ordered CuS0.5Se0.5 [P3m1, #156] / DFT-LDA / ΔH_f: -0.13 eV per atom
ZrO2 [C2/m] / optB88-vdW / ΔH_f: -3.78 eV per atom; vs measured: ZrO2 (phase not stated): formation enthalpy = -1100.6 kJ/mol (298 K)
Ge3Hf3N8 [P-6] / SevenNet-0 (machine-learned potential) / ΔH_f: -0.77 eV per atom
Cs3GaCl6 [Fm-3m, #225] / PBE+D3(BJ) / ΔH_f: -1.79 eV per atom
ordered Ga0.5Al0.5Sb [Cm, #8], Cm configuration, 39% heteroatomic pairs / r2SCAN meta-GGA / ΔH_f: -0.24 eV per atom
PdPtTe2 [P-3m1] / r2SCAN meta-GGA / ΔH_f: -0.30 eV per atom
Mg3Hf2O7 [Cmc2_1, #36] / DFT (PBEsol) / ΔH_f: -3.16 eV per atom
Ga4Al2P3As3 [Pm, #6] / SCAN (remark: doubtful: it includes the strain energy of another functional's geometry) / ΔH_f: -0.49 eV per atom
NaNS2 [Imm2, #44] / MACE-MPA-0 (machine-learned potential) (remark: doubtful: it relaxed to a cell whose proportions differ from the given one's by over 8%) / ΔH_f: -0.03 eV per atom
Cs3As5O9 [P31m, #157] / SevenNet-l3i5 (machine-learned potential) / ΔH_f: -1.46 eV per atom
ordered InP0.5As0.5 [R3m, #160] / PBE+D3 / ΔH_f: -0.22 eV per atom
In4GaAsSb4 [R-3m, #166] / r2SCAN meta-GGA / ΔH_f: -0.04 eV per atom